CaAuGe2 (Cmcm) was studied in TASK, where its density of electronic states g(E) within roughly 0.2 eV on either side of the Fermi level equals 0.231 states/eV per atom.
Within HSE, Cu4CdAl (C2/m) is found to have a density of electronic states g(E) within roughly 0.2 eV on either side of the Fermi level of 0.222 states/eV per atom.